Pt3TeS4Se [R3], free-standing 2D crystal, 2 ML by vdW-DF-cx (remark: doubtful) -> ionization energy 4.77 eV
Ga3TeSeS, sheet by HISS (remark: doubtful) -> ionization energy 6.00 eV
Sr2HfS4 [Pbam], (100) surface, 10.9 Å film by HSE12s+SOC -> ionization energy 5.76 eV
pseudobrookite Sc2TiO5(0 0 1) surface, 10.0-Å-thick slab by HSE06 -> ionization energy 8.39 eV
CaC4O4(1 1 0) surface [I41/amd], 9.7-Å-thick slab by r2SCAN -> ionization energy 7.13 eV
Rb2AgNbSe4(1 0 0) surface [Fddd], 6.0-Å-thick slab by SCAN+rVV10 -> ionization energy 4.12 eV
KNaCu2Te2(11-20) surface [P-3m1], 6.6-Å-thick slab by LDA -> ionization energy 4.52 eV
SbS2 [C2/m], free-standing 2D crystal, 1-layer by HLE16 -> ionization energy 6.93 eV